DFT results

[MACE-MPA-0 (machine-learned potential)] nickel digermanide (Fm-3m), neutral point defect C_i, nickel-rich, 24 atoms/cell: defect formation enthalpy ΔH_f = 3.32 eV
[DFT-HSE06] calcium palladium nitride (Ca4Pd2N) (I4/mmm), neutral point defect N_i, vs. pure elements, 35 atoms/cell (remark: doubtful: it includes the strain energy of another functional's geometry): defect formation enthalpy ΔH_f = 0.28 eV
[DFT-PBEsol] Ga3InAs3Sb (Pm), neutral point defect V_As (next to 3 Ga and 1 In), vs. pure elements, 32 atoms/cell: defect formation enthalpy ΔH_f = 2.54 eV
[DFT-PBEsol] cadmium mercury zinc sulfide (Cd3HgZnS5) (P1), neutral point defect V_Cd (site 3 of 3), vs. pure elements, 30 atoms/cell: defect formation enthalpy ΔH_f = 3.79 eV
[PET-OMat-S (machine-learned potential)] ZrTi3Fe4 intermetallic (P4/mmm), neutral point defect Fe_Ti (site 3 of 3), vs. pure elements, 32 atoms/cell: defect formation enthalpy ΔH_f = 1.42 eV
[DFT-HSE06] lead hafnate (R3m), neutral point defect V_Pb, vs. pure elements, 35 atoms/cell (remark: doubtful: it includes the strain energy of another functional's geometry): defect formation enthalpy ΔH_f = 5.81 eV
[DFT-r2SCAN] Mg3AgIn intermetallic (Pm-3m), neutral point defect V_Ag, vs. pure elements, 30 atoms/cell: defect formation enthalpy ΔH_f = 0.71 eV
[SOGGA11] yttrium nickel boride (YNi5B2) (Immm), neutral point defect V_Y, vs. pure elements, 32 atoms/cell (remark: doubtful: it includes the strain energy of another functional's geometry): defect formation enthalpy ΔH_f = 3.83 eV
[DFT-PBEsol] ZrNb2MoN4 (P3m1), neutral Zr vacancy, 32-atom cell, from the pure elements: defect formation enthalpy ΔH_f = 1.26 eV
[DFT (LDA)] Ta3Fe intermetallic (Pm-3n), neutral point defect Ta_Fe, iron-rich, 32 atoms/cell (remark: doubtful: it includes the strain energy of another functional's geometry): defect formation enthalpy ΔH_f = 0.82 eV
[DFT-PBEsol] SiSn (P2/m), neutral point defect Si_Sn (next to 4 Sn), tin-rich, 24 atoms/cell: defect formation enthalpy ΔH_f = -0.44 eV
[DFT-r2SCAN] TiPdZn2 intermetallic (F-43m), neutral point defect Pd_Zn (next to 4 Pd and 4 Zn), vs. pure elements, 32 atoms/cell: defect formation enthalpy ΔH_f = 0.05 eV